DFT results

## w-AlN, O_N-Zr_Al, charge +1, spin 1/2, about Cs symmetry, nucleus: Al with 4 N at 1.88 to 1.90 Å, 3.28 Å from the atom with the most spin, mean of 2 alike
DD-PBE0 on HSE06 geometries results
²⁷Al CQ: -1.35 MHz
N↑ − N↓ in the atom's Voronoi cell: 0.007 electrons